First-principles data

amorphous InGaZnO4 of low density (5.53 g/cm³), O atom (bonded to 1 In, 2 Ga and 1 Zn; 3.81 Å from the defect) at interstitial H (charge +1; as a hydroxyl; nearest metals Ga at 2.3 Å, Zn at 2.6 Å, Zn at 2.7 Å, Ga at 2.9 Å and In at 3.1 Å) / HSE06 on r2SCAN geometries (remark: such values missed their lab check; a learned potential made the glass; the sign means little, as η is near 1) / ¹⁷O quadrupole coupling constant (C_Q): -2.53 MHz